{"formula": "BaO6SrZr2", "sg": "I-42m", "xc": "GGA-PBEsol", "formation enthalpy [eV atom⁻¹]": -3.4}
{"formula": "CoGe4HfPd5", "sg": "Amm2", "xc": "r²SCAN", "formation enthalpy [eV atom⁻¹]": -0.4}
{"formula": "A15 Mo3Pt", "xc": "r²SCAN+SOC", "electronic density of states near the Fermi level (within about 0.4 eV) [states/eV per atom]": 0.960}
{"formula": "V2ZrCrN4", "sg": "Pmmm", "xc": "r²SCAN", "bulk modulus B0 [GPa]": 232}
{"formula": "Hf3Se4TaTe4", "sg": "Cm", "case": "freestanding sheet, 1L", "xc": "rev-vdW-DF2", "workfunction [eV]": 4.9}
{"formula": "Cu3Sr(11-20) slab", "sg": "R-3m", "case": "6.2 Å thick film", "xc": "r²SCAN", "surface formation energy [J m⁻²]": 1.0}
{"formula": "AsLaPt(110) slab", "sg": "I41md", "case": "5.9 Å thick film", "xc": "r²SCAN", "⟨dNN⟩ [Å]": 2.598, "height difference between the highest and lowest nuclei in the film [Å]": 4.528, "minimum atomic pair distance r_min [Å]": 2.420}
{"formula": "MgScNO", "sg": "P4/mmm", "case": "neutral N vacancy, 32-atom cell, from the pure elements", "xc": "mBEEF", "ΔEf [eV]": 4.7}
{"formula": "AgGa2PtSr(100) slab", "sg": "P4/nmm", "case": "4.4 Å thick film", "xc": "r²SCAN", "workfunction [eV]": 3.3}
{"formula": "BaSrSbI", "sg": "R3m", "case": "(11-20) surface, 9.8 Å film", "xc": "MS1", "remark": "doubtful: it includes the strain energy of another functional's geometry", "surface formation energy [J m⁻²]": 0.5}
{"formula": "Sc2NiGa", "sg": "P4/mmm", "case": "neutral Ga vacancy, 32-atom cell, from the pure elements", "xc": "GGA-PBEsol", "ΔEf [eV]": 1.8}
{"formula": "SiSTe", "sg": "P21/c", "xc": "MS0", "remark": "doubtful: it includes the strain energy of another functional's geometry", "formation enthalpy [eV atom⁻¹]": -0.3}
{"formula": "Cd3Hg2STe4(010) slab", "sg": "P1", "case": "4.5 Å thick film", "xc": "GGA-PBEsol", "ionization energy [eV]": 5.3}
{"formula": "CuPt2W", "sg": "P4/mmm", "case": "O_{i}[0], supercell of 32 atoms", "xc": "GGA-PBEsol", "electronic density of states near the Fermi level (within about 0.4 eV) [states/eV per atom]": 0.524}
{"formula": "Mg3MnN3", "sg": "Cmcm", "case": "V_{Mg}[0] (5-fold site), 28-atom supercell, elemental reference states", "xc": "HSE", "remark": "doubtful: it includes the strain energy of another functional's geometry", "ΔEf [eV]": 4.0}
{"formula": "CdP2Si chalcopyrite", "case": "Zn_{Si}, 1 out of 8", "expt.": "undoped CdP2Si (chalcopyrite, I-42d): band gap = 2.2 eV (0 K)", "xc": "PBEsol+U", "theoretical largest energy gap near the Fermi level [eV]": 1.315, "theoretical HOMO-LUMO gap [eV]": 0.000}
{"formula": "AgAl5", "sg": "P3m1", "case": "V_{Al}[0] (site 2 of 10), supercell of 48 atoms", "xc": "r²SCAN+SOC", "electronic density of states near the Fermi level (within about 0.4 eV) [states/eV per atom]": 0.347}
{"formula": "AlGa2O6Sc(001) slab", "sg": "C2/c", "case": "5.2 Å thick film", "xc": "r²SCAN+rVV10", "theoretical Eg (direct) [eV]": 3.295}
{"formula": "IrSiU", "sg": "Pnma", "case": "He_{i}[0], supercell of 24 atoms", "xc": "GGA-PBEsol", "maximum atomic displacement in the host lattice [Å]": 0.360}
{"formula": "Cs2Se4SrZn2(110) slab", "sg": "C2/m", "case": "12.2 Å thick film", "xc": "WC", "theoretical Eg (direct) [eV]": 2.124}
{"formula": "Si6V2W", "sg": "C222", "xc": "HSE", "remark": "doubtful: it includes the strain energy of another functional's geometry", "formation enthalpy [eV atom⁻¹]": -0.5}
{"formula": "Ag2Pt(100) slab", "sg": "P2/m", "case": "13.8 Å thick film", "xc": "GGA-PBEsol", "surface formation energy [J m⁻²]": 1.2}
{"formula": "SSc5Se4(110) slab", "sg": "I4/m", "case": "12.0 Å thick film", "xc": "r²SCAN", "workfunction [eV]": 3.0}
{"formula": "Ga2Se3", "sg": "C2/m", "expt.": "Ga2Se3 (phase not stated): band gap = 2.0 eV", "xc": "HSE06+D3(BJ)", "theoretical band-gap energy [eV]": 2.0}
{"formula": "BCPdY(100) slab", "sg": "P4/nmm", "case": "5.6 Å thick film", "xc": "r²SCAN", "electronic density of states near the Fermi level (within about 0.2 eV) [states/eV per atom]": 0.324}
{"formula": "Br3FeTl", "sg": "Pnma", "xc": "GGA-PBEsol", "total magnetic moment per atom [Bohr magnetons per atom]": 0.8}
{"formula": "Hg2SeTe", "sg": "P-4m2", "xc": "r²SCAN", "cell volume per atom [Å3/atom]": 32}
{"formula": "Hg2MgSSe2", "sg": "Cmc21", "xc": "GGA-PBEsol", "cell volume per atom [Å3/atom]": 27}
{"formula": "Ti2Si", "sg": "P-62m", "case": "(10-10) surface, 11.8 Å film", "xc": "MACE-MPA-0 (machine-learned potential)", "surface formation energy [J m⁻²]": 2.1}
{"formula": "Zr6C3O2", "sg": "C2/m", "case": "(110) surface, 14.1 Å film", "xc": "BEEF-vdW", "remark": "doubtful: it includes the strain energy of another functional's geometry", "surface formation energy [J m⁻²]": 2.5}
{"formula": "NbCuIn2", "sg": "P4/mmm", "case": "Ti substituting for Nb, 1 in 8", "xc": "HSE", "electronic density of states near the Fermi level (within about 0.4 eV) [states/eV per atom]": 0.226}
{"formula": "AuInScZn", "sg": "F-43m", "case": "Ga_{Zn}, 1 out of 8", "xc": "HSE", "remark": "doubtful: it includes the strain energy of another functional's geometry", "ΔE_sub [eV]": 0.2}